Computed values

Compound, Symmetry, Case, Method, Remark, Defect formation energy [eV]
InAlS₃, P6₃/mmc, "neutral missing S atom (V_S) (3-fold site), relative to the pure elements, supercell of 30 atoms", PBE+D3, doubtful: it includes the strain energy of another functional's geometry, 3.21
Ru4GeSi3, R3, "neutral Ru vacancy (next to 1 Ge, 6 Ru and 6 Si), 32-atom cell, from the pure elements", PBE, doubtful: it includes the strain energy of another functional's geometry, 1.29
Nb2AlC MAX phase, P63/mmc, "neutral Nb vacancy, 32-atom cell, from the pure elements", r²SCAN, -, 4.10
Nowotny–Juza lithium zinc nitride, -, "neutral missing N atom (V_N), relative to the pure elements, supercell of 48 atoms", revTPSS, doubtful: it includes the strain energy of another functional's geometry, 2.56